First-principles data

amorphous In-Ga oxide (In:Ga = 3:1), Ga atom (with a share of the trapped electrons; neighbours O at 1.89, 1.91, 2.05 and 2.10 Å; nearest metal In at 3.05 Å; 1.62 Å from the defect) at an O vacancy (charge 0; the missing O was bonded to 3 In and 1 Ga; nearest metals Ga at 1.6 Å, In at 2.0 Å, In at 2.3 Å, In at 2.7 Å and Ga at 3.4 Å); HSE06 ΔSCF on r2SCAN geometries (remark: not checked against measurements; a learned potential made the glass; it may ionize in a larger cell); Ga 2p core-level binding energy shift relative to the Ga average in the defect-free film: -0.60 eV
a Ge dangling bond (backed by three Ge) near the interface of HfO2 on Ge(001), 0.7 Å into the Ge from interface 2, the lower (001) face of Ge against HfO2, total charge -1, reaction: Ge-H + H in a bond of the channel → bare Ge + H2; r²SCAN (remark: one path at one site in one model; the bonds that change differ from those named; only H's modes are counted; not checked against measurements); ΔE_ZPE‡ (forward, H): -0.107 eV; forward-barrier shift from zero-point motion with deuterium: -0.076 eV; ΔE_ZPE,rev (H): -0.048 eV; ΔE_ZPE,rev (D): -0.034 eV; change in reaction energy due to zero-point energy, for hydrogen: -0.060 eV; difference in zero-point energy between products and reactants, with deuterium: -0.042 eV
reaction Mo(PhEt)2* + O* → Mo(PhEt)* + cyclo[C(CH2CH3)CHCH(O)CHCHCH]* on Mo(111), PhEt: ethylbenzene; rev-vdW-DF2 (remark: this method missed its lab check; an adsorbate's ring lies on the surface, and has nearly left its metal; the barrier may be far too high, as the path may not begin at the reactant's lowest pose; only an estimate, as no saddle converged); reaction barrier referenced to the separately adsorbed reactants: 0.53 eV
BPSG (Si₂₈B₆P₄O₇₅ model, Si:B:P = 14:3:2), reaction B-O + H2S → B-SH + H-O of one molecule with one B-O bond, for cleavage of one typical 1.38 Å bond between the B under attack (bound to 3 O) and the departing O (bound to 1 B and 1 P, bond angle 142°); r2SCAN+rVV10 (remark: this method missed its lab check on reaction energies; the glass is a bond-switching model); E(product) − E(empty glass) − E(free molecule): 0.83 eV
IrSi (Pnma), interstitial I, most stable site, I takes a site of Si and pushes that atom out, I next to 6 Ir and 3 Si, host Si displaced off the lattice sites, I taken from HI with release of H2; r²SCAN (remark: not checked against measurements; the lowest interstitial has a host atom off its site, which may take a high barrier to reach; the small cell strains the interstitial, raising its energy); E_sol (no ZPE): 5.92 eV; ZPE-corrected solution energy: 5.95 eV
bixbyite In₂O₃ (Ia-3), Zr-for-In substitution adjacent to F at an interstitial site, charge +1, spin 1/2, on the In site with 6 O at a mean 2.19 Å, about C1 symmetry, nucleus: In with 6 O at 2.11 to 2.22 Å, 4.67 Å from the atom with the most spin; DD-PBE0 on HSE06 geometries (remark: a lower, rearranged state exists; the isotropic part lacks core polarization); A_iso(¹¹⁵In): -18.2 MHz; axial hyperfine parameter b for indium-115 (with A∥ = a + 2b): 1.07 MHz
m-ZrO₂, Pb-for-Zr substitution; DD-RSH-CAM (remark: a further charge may be stable); upper limit of the stable charge-state range: 0.00 e; minimum stable charge state: -2 e
O vacancy near the SiO₂/Si₀.₇₅Ge₀.₂₅(001) interface, Si₀.₇₅Ge₀.₂₅ coherently strained to Si, 0.9 Å into the Si0.75Ge0.25 from interface 1, total charge 0, reaction: Si-Si + H2O → Si-OH + H-Si; r2SCAN+rVV10 (remark: one path at one site in one model; the bonds that change differ from those named; not checked against measurements); apparent activation energy relative to the separated neutral site and gas-phase H₂O: 0.04 eV; energy of the final state with respect to the neutral site plus free H₂O: -1.44 eV
(111) facet of Y₂O₃ in the bixbyite structure, hydroxylated to 3.1 bridging OH per nm², C atom (in C2H5Zn; bonded to 3 H and C) of the adsorbed product of the step O-H* + ZnEt2 → O-ZnEt* + C2H6, θ = 0.52 nm⁻²; r2SCAN ΔSCF on r2SCAN+rVV10 geometries (remark: not checked against measurements; the product may have lower forms); core-level C 1s binding-energy shift relative to C bonded to 3 H and C in gaseous ZnEt2: -1.43 eV; initial-state part of the C 1s shift (relative to C bonded to 3 H and C in gaseous ZnEt2): -0.49 eV; core-hole screening (final-state) term of the C 1s binding energy shift w.r.t. C with 3 H and one C neighbors in gas-phase DEZ: -0.94 eV
reaction Ir(EtCp)(cod)* → Ir(cod)* + (EtCp)* on Ir(111) precovered with 3.7 CO per nm², 1.61 nm² cell, cod: 1,5-cyclooctadiene; optB88-vdW//rev-vdW-DF2 (remark: the same calculation in rev-vdW-DF2 missed its lab check on clean surfaces' barriers; the barrier may be too high, as the path starts above the reactants' lowest state; DFT didn't follow the whole path); forward activation barrier from the adsorbed reactant: 1.18 eV
nitrogen dangling bond with three Ga neighbours plus an added F atom, near the interface of SiO₂ grown on the polar faces of Al₀.₂₅Ga₀.₇₅N, depth 1.1 Å in the Al₀.₂₅Ga₀.₇₅N, N-polar (000-1) face against SiO₂, interface 2; HISS (remark: one site in one model; the site was built around H, so may be tight; a lower structure may be missing; the passivant doesn't stay bonded at the defect; the defect moves or rebonds away from this site; not checked against measurements); F binding energy at fixed charge state q = -1 (free-atom reference, positive = bound): 2.11 eV; binding energy relative to an isolated F atom with the Fermi level at midgap of Al₀.₂₅Ga₀.₇₅N (positive = bound): 2.01 eV; F binding energy Eb (free-atom reference, positive if bound, EF at the Al₀.₂₅Ga₀.₇₅N CBM): 3.81 eV
the gas-phase dissociative electron attachment e⁻ + MoCl2(NCMe) → MoCl(NCMe)⁻ (rearranged) + Cl, NCMe: acetonitrile; CCSD(T)//ωB97X-D3(BJ) (remark: not checked against measurements; some of this molecule's thresholds have a large triples correction); reaction threshold energy from thermochemistry at 0 K: 2.62 eV
otherwise H-covered Si(001)-2×1, band of the bend of SiH bonded to three Si (the lower in wavenumber of 2 such; one mode per cell) at the reacting site after the step BH3(g) → BH2* + H* (at neighbouring atoms of two dimers in one row (bare Si and bare Si)), 2.4 nm² cell; r2SCAN+rVV10 (remark: not checked against measurements; the product may have lower forms); IIR per cell (E ⊥ surface): 0.1 km/mol
defect complex of an oxygen vacancy and an added nitrogen atom near the a-SiO₂/a-InGaZnO₄ heterointerface, 3.1 Å from interface 2 on the amorphous InGaZnO₄ side; HSE (remark: one site in one model; the glass itself may hold the carrier; the passivant doesn't stay bonded at the defect; includes a wider rearrangement of the stack; an unsure charge correction; its depth differs with its charge; this method missed its lab check); (+5/0) charge transition level above the VBM of amorphous InGaZnO₄: 1.94 eV; (+5/-1) charge transition level above the VBM of amorphous InGaZnO₄: 1.93 eV
(CH₃)₃CNH₂ adsorbed on Rh(111) already carrying 7.9 CO adsorbates per square nanometre, lateral cell area: 1.01 nm²; rev-vdW-DF2; net Bader charge of the adsorbate: 0.38 e; work-function difference between the surface with and without the adsorbate: -1.28 eV; harmonic ν_max of the adsorbate: 3347 cm-1
α-cristobalite SiO2(101) with 4.9 single silanols per nm², band of the bend of CH bonded to two C and Hf (mixed with the C-C stretch of CH bonded to two C and Hf; the 2nd highest in wavenumber of 5 such; 2 modes per cell) at the reacting site before the step O-Hf(C5H5)(OH)2* + H2O → O-Hf(OH)3* + CpH (earlier: HfCp(NMe2)3 binds at O-H and loses NMe2 as HNMe2, then H2O replaces the grafted group's NMe2 with OH, releasing HNMe2 (twice)), 1.6 nm² cell; r2SCAN+rVV10 (remark: not checked against measurements); IIR per cell (E ⊥ surface): 6.5 km/mol
3C-SiC (F-43m), Fe on Si's site, 3C polytype, charge +1, spin 1/2, about D2d symmetry, nucleus: C with 1 Fe at 1.89 Å and 3 Si at 1.91 to 1.92 Å, 1.89 Å from the atom with the most spin, mean of 4 alike; r2SCAN on HSE06 geometries (remark: the ground state is unsure; may be spin-contaminated); N↑ − N↓ in the atom's Voronoi cell: -0.054 electrons
interstitial N at the coincidence interface of Si-terminated NiSi2(111) with N-terminated TiN(111), most stable interstitial site, one solute atom per 0.88 nm², matched at 7:12 surface cells, rotated by 10.9°, TiN strained by -2.8% and -2.8%; r²SCAN (remark: not checked against measurements; an idealized interface, with no sites tried inside the TiN); segregation energy referenced to an interstitial site in bulk NiSi₂ (negative values favor segregation): -1.91 eV
reaction intermediate of Ru(CH₃)₂Cl₂ + Al(CH₃)₃ → Ru(CH₃)₃Cl + Al(CH₃)₂Cl (ligand exchange, gas phase), S = 1, with both the original and the newly formed bonds; PBE0-D3(BJ)//ωB97X-D3(BJ) (remark: not checked against measurements); relative enthalpy at 298 K (vs. separated reactants): -84.9 kJ/mol
C (Fd-3m), Ir on C's site, net spin 1 μB at charge 0 and 0 μB at charge -1; HSE (remark: such barriers missed their lab check, and real ones can be far lower); Marcus activation energy for electron capture by the defect in charge state 0: 0.58 eV
single S adatom on a WSe₂ monolayer; rev-vdW-DF2 (remark: not checked against measurements); Eb of the adatom relative to the free atom (negative = bound): -1.735 eV
wurtzite ZnO, Fe at an interstitial site, defect conc. 1E20/cm3, q = +2, 4 unpaired e⁻, directional avg., excl. free-carrier scattering; PBEsol (partly with r2SCAN force constants) + T-matrix and Boltzmann transport (remark: the same calculation in r2SCAN missed its lab check on dopants that give free carriers; the defect's scattering is probably a little low; leaves out scattering by the defect's spin or reorientation; sensitive to a small gap between the defect's levels); drop in κ_lat at T = 300 K: 42 %; added lattice thermal resistivity Δ(1/κL) at 300 K: 16 m K/kW
uptake of one C₆H₈O₇ by [B(OH)₄]⁻ in water, releasing 3 H₂O and forming [B(C₆H₅O₇)(OH)]⁻, ligand, in any protonation state: citrate; r2SCAN-D4/SMD//B3LYP-D4 with 12 explicit outer waters (remark: not checked against measurements, and ωB97M-V/SMD's mean absolute error on binding constants is 2.5 log units); common logarithm of the reaction equilibrium constant at 25 °C: 5.1
gas-phase conversion of MoO(OH)Cl₃ to MoO(OH)₂Cl₂ via protonolysis by H₂O with release of HCl; transition-state theory with Eckart tunneling on PBE0-D3(BJ)//ωB97X-D3(BJ) (remark: the same calculation in ωB97M-V missed its lab check on rates); log₁₀ of the second-order rate constant (cm³ molecule⁻¹ s⁻¹) in the infinite-pressure limit at 100 °C: -14.3; log₁₀ of the second-order rate constant (cm³ molecule⁻¹ s⁻¹) in the infinite-pressure limit at 200 °C: -14.3; log₁₀ of the second-order rate constant (cm³ molecule⁻¹ s⁻¹) in the infinite-pressure limit at 300 °C: -14.2; log₁₀ of the second-order rate constant (cm³ molecule⁻¹ s⁻¹) in the infinite-pressure limit at 400 °C: -14.1